{"formula": "Fe on Mo's site beside O on S's site in free-standing monolayer 2H-MoS2", "xc": "r²SCAN+rVV10", "most stable charge state for EF at midgap [e]": 0.00}